Rb2Sn4TeI8 (I4/m) was studied in HSEsol, where its magnetic moment per atom equals 0.00 μB/atom.